Computed values

2H delafossite CuAlO₂ | r2SCAN | hull distance 0.0 meV/atom | cohesion energy 5.58 eV atom⁻¹ | mass per unit volume 5.14 g/cm3 [measured: CuAlO2 (rhombohedral, R-3m): density 5.104 g/cm³ (X-ray)]
AgAl(Te₁₋ₓSₓ)₂ (x = 0.104) in I-42d, chemically disordered alloy | r²SCAN+rVV10 | mean nearest-neighbor Ag–Te bond distance 2.78 Å | mean nearest-neighbor Ag–S bond distance 2.59 Å | mean nearest-neighbor Al–Te bond distance 2.62 Å | mean nearest-neighbor Al–S bond distance 2.30 Å